DFT results

CmZn3As3 (space group R-3)
functional: r2SCAN
mean Bader basin volume (Cm): 20.6 Å³
mean Bader basin volume (Zn): 14.9 Å³
mean Bader basin volume (As): 28.8 Å³

tetragonal GaBa$_{3}$O$_{5}$ (space group I4/mcm, #140)
functional: r2SCAN
mean Bader basin volume (Ba): 22.9 Å³
mean Bader basin volume (Ga): 8.9 Å³
mean Bader basin volume (O): 15.4 Å³

Fe5Co3 (space group P2/m)
functional: r2SCAN
mean Bader basin volume (Fe): 11.2 Å³
mean Bader basin volume (Co): 11.8 Å³

cubic SnRa$_{2}$ (space group Fm$\bar{3}$m, #225)
functional: r2SCAN
mean Bader basin volume (Ra): 43.6 Å³
mean Bader basin volume (Sn): 74.1 Å³

tetragonal Eu$_{2}$Sr$_{2}$P$_{2}$O (space group I4/mmm, #139)
functional: r2SCAN+rVV10
mean Bader basin volume (Sr): 21.2 Å³
mean Bader basin volume (Eu): 18.8 Å³
mean Bader basin volume (P): 40.8 Å³
mean Bader basin volume (O): 13.4 Å³

monoclinic Ag$_{2}$NaRb$_{3}$Sb$_{2}$ (space group Pm, #6)
functional: r2SCAN+rVV10
mean Bader basin volume (Rb): 30.2 Å³
mean Bader basin volume (Na): 13.3 Å³
mean Bader basin volume (Ag): 32.5 Å³
mean Bader basin volume (Sb): 53.1 Å³

hexagonal Ti$_{4}$GeAsN$_{2}$ (space group P$\bar{6}$m2, #187)
functional: r2SCAN
mean Bader basin volume (Ti): 9.2 Å³
mean Bader basin volume (Ge): 21.8 Å³
mean Bader basin volume (As): 20.3 Å³
mean Bader basin volume (N): 11.9 Å³

monoclinic Na$_{3}$MnSiO$_{7}$C (space group P2$_{1}$/m, #11)
functional: r2SCAN+U
mean Bader basin volume (Na): 8.4 Å³
mean Bader basin volume (Mn): 8.6 Å³
mean Bader basin volume (Si): 2.8 Å³
mean Bader basin volume (C): 3.4 Å³
mean Bader basin volume (O): 15.7 Å³

orthorhombic Ni$_{4}$CoLa (space group Cmmm, #65)
functional: r2SCAN
mean Bader basin volume (La): 19.3 Å³
mean Bader basin volume (Co): 12.9 Å³
mean Bader basin volume (Ni): 13.3 Å³

monoclinic Sc$_{6}$C$_{2}$ON$_{2}$ (space group C2/m, #12)
functional: r2SCAN
mean Bader basin volume (Sc): 10.2 Å³
mean Bader basin volume (C): 16.9 Å³
mean Bader basin volume (O): 13.1 Å³
mean Bader basin volume (N): 15.1 Å³

RbK6NaO (space group P1)
functional: r2SCAN
mean Bader basin volume (Rb): 97.8 Å³
mean Bader basin volume (K): 40.7 Å³
mean Bader basin volume (Na): 139.5 Å³
mean Bader basin volume (O): 24.1 Å³

trigonal PuAgRbBr$_{6}$ (space group P$\bar{3}$1c, #163)
functional: r2SCAN+U
mean Bader basin volume (Rb): 30.1 Å³
mean Bader basin volume (Ag): 20.3 Å³
mean Bader basin volume (Pu): 19.4 Å³
mean Bader basin volume (Br): 40.7 Å³

monoclinic TlHCl$_{4}$ (space group C2/c, #15)
functional: r2SCAN+rVV10
mean Bader basin volume (Tl): 17.8 Å³
mean Bader basin volume (H): 2.7 Å³
mean Bader basin volume (Cl): 30.8 Å³

orthorhombic MoSi$_{2}$ (space group Pnma, #62)
functional: r2SCAN
mean Bader basin volume (Mo): 14.8 Å³
mean Bader basin volume (Si): 13.7 Å³

trigonal CdAt$_{2}$ (space group P$\bar{3}$m1, #164)
functional: r2SCAN+rVV10
mean Bader basin volume (Cd): 19.9 Å³
mean Bader basin volume (At): 47.9 Å³

Fe4Co3 (space group R-3m)
functional: r2SCAN
mean Bader basin volume (Fe): 11.2 Å³
mean Bader basin volume (Co): 11.6 Å³